Cs2KNaTe2 (space group Ibam, #72) | r²SCAN+rVV10 shifted to the HSE06 gap | static refractive index n(0): 2.02 | electronic dielectric constant: 4.07 | real part of the complex refractive index at 589 nm: 2.15 | long-wavelength Δn: 0.028 | birefringence Δn at 589 nm: 0.035 | V-number: 9.6
TlCaBiCl6 (space group P-31c) | r²SCAN shifted to the HSE06 gap with spin–orbit coupling | static refractive index n(0): 1.93 | electronic dielectric constant: 3.72 | real part of the complex refractive index at 589 nm: 2.01 | long-wavelength Δn: 0.020 | birefringence Δn at 589 nm: 0.019 | V-number: 14